First-principles data

Within PBEsol, Ti4C3S [P6_3/mmc] is found to have a bulk modulus B of 225 GPa.
Within PET-OMat-S (machine-learned potential), Au2Ag7 [P-31m] is found to have a bulk modulus B of 96 GPa.
Within PET-OMat-S (machine-learned potential), Mo4Ru5Rh3Co4 [Fmm2] is found to have a bulk modulus B of 249 GPa.
Zn3Cd3S2SeTe3 [Cm] was studied in Stillinger-Weber (force field), where its bulk modulus B equals 62 GPa.
Within SevenNet-l3i5+D3(BJ) (machine-learned potential), Sr2ZrSnO6 [P2_1/c] is found to have a bulk modulus B of 155 GPa.
Within PBEsol, NaLiBe2P2 [P-3m1] is found to have a bulk modulus B of 55 GPa.
In2NSb [Pmc2_1] was studied in r2SCAN, where its bulk modulus B equals 72 GPa.
Within PET-OMat-S (machine-learned potential), RuCd6 [Fm-3m] is found to have a bulk modulus B of 76 GPa.
Sc3AgAu2Al3 [P31c] was studied in PET-OMAD-S (machine-learned potential), where its bulk modulus B equals 100 GPa.
Co3LiGa2 [P4/mmm] was studied in r2SCAN (remark: doubtful), where its bulk modulus B equals 132 GPa.
Within HSE06, Zn3Al4Ga [R-3m] is found to have a bulk modulus B of 76 GPa.
Within PBEsol, CdHg3STe3 [Amm2] is found to have a bulk modulus B of 45 GPa.
Within MACE-MPA-0 (machine-learned potential), Ti4CrAlC2 [P-6m2] is found to have a bulk modulus B of 141 GPa.
Within HISS, RbKPtTe2 [Imm2] is found to have a bulk modulus B of 25 GPa.
Within PBEsol, NbCo3 [R-3m] is found to have a bulk modulus B of 264 GPa.
V3SiC [Pnma] was studied in PBEsol, where its bulk modulus B equals 228 GPa.